[r2SCAN+rVV10] Fm-3m strontium fluoride (110) on Ia-3 lanthanum oxide (110): separation work = 1.58 J/m2, closest atomic contact across the interface = 2.42 angstrom, interfacial dipole shift = 0.133 eV
[r2SCAN+rVV10] F-43m indium phosphide (110) on I4/mmm barium peroxide (110), lattice match 2: separation work = 0.561 J/m2, closest atomic contact across the interface = 2.22 angstrom, interfacial dipole shift = 2.57 eV